Calculated properties

BiGaO₃ [Pmc2₁], (010) surface plane, 5.9 Å thick film
functional: PBEsol
surface energy: 1.02 J/m²

BaZn₃Ga [I4mm], (100) surface plane, 6.7 Å thick film
functional: HSE06
remark: doubtful: it includes the strain energy of another functional's geometry
surface energy: 0.73 J/m²

MoInO4 [Cmmm], (010) surface, 6.8 Å film
functional: r2SCAN
surface energy: 0.73 J/m²

B3P2As [P3m1], (11-20) surface, 8.1 Å film
functional: PET-OMat-S (machine-learned potential)
surface energy: 1.67 J/m²